First-principles data

ZrSn3S7Te (space group P3m1), neutral Sn vacancy (site 1 of 3), 36-atom cell, from the pure elements
functional: LDA
remark: doubtful: it includes the strain energy of another functional's geometry
formation energy E_f: 1.10 eV

Y₂InSn₂ (space group P4/mbm, no. 127), neutral Y_In defect, 30-atom cell, from the pure elements
functional: r²SCAN
remark: doubtful
formation energy E_f: -1.31 eV

InSbSSe₂, neutral Se_In defect in a sheet, 35-atom cell, from the pure elements
functional: r2SCAN+D3(BJ)
remark: doubtful: it includes the strain energy of another functional's geometry
formation energy E_f: 2.56 eV

HgZn₅S₃Se₃ (space group Pm, no. 6), neutral S_Se defect (site 3 of 3), 24-atom cell, from the pure elements
functional: PET-MAD-S 1.6 (machine-learned potential)
formation energy E_f: -0.23 eV